DFT results

According to HSE06+D3, wurtzite BeS [P63mc] has a calculated band gap Eg of 4.49 eV. When BeS (F-43m) is measured, the band gap is 5.5 eV.
According to HSE06, KBa2HfTaO7 [#129] has a calculated lowest direct bandgap of 3.73 eV.
According to r2SCAN, with the LDA for the positron, KHf2N3 (potassium hafnium nitride) [#139] (remark: may be too short) has a lifetime of delocalized positrons in the perfect lattice of 161 ps.
At the r2SCAN level, the (0001) surface of Ba4V2O8Te [R-3m] shows an ionization potential of 6.06 eV.
According to BEEF-vdW, intermetallic Zr8Co7Bi8 [#216] has a net magnetic moment μ of 0.00 μB per atom.
At the r2SCAN level, diniobium trioxide [#123] shows a volume per atom of 14.0 Å³/atom.
At the PBEsol level, Mo2GaB2 (molybdenum gallium boride) [#59] shows a volume per atom of 10.9 Å³/atom.
At the HSE06 level, cesium monoxide [#87] shows a calculated band gap Eg of 1.16 eV. In experiments on Cs2O (R-3m), the band gap is 2.0 eV (n-type).